DFT results

Q: What does rev-vdW-DF2 give for Hf(NH2)F3(a) → Hf(NH)F3(a) + H(a) on HfN(100)-Hf/N (remark: this method missed its lab check; the barrier may be too low, as DFT didn't follow the whole path)?
A: The barrier height from the adsorbed reactant to the transition state is 1.03 eV.

Task: estimate the r²SCAN+rVV10//rev-vdW-DF2 result for the reaction Zn(C2H5)Cl* → ZnCl* + C2H5* on Ir(111) (remark: the same calculation in rev-vdW-DF2 missed its lab check; a bond is so stretched that an adsorbate may be little more than its pieces).
Answer: barrier height from the adsorbed reactant to the transition state 0.16 eV